DFT results

| compound | space group | case | theory | calculated band gap [eV] |
|---|---|---|---|---|
| (100) Cu3Ge surface | I4/mmm, #139 | 7.3 Å slab | HISS | 0.00 |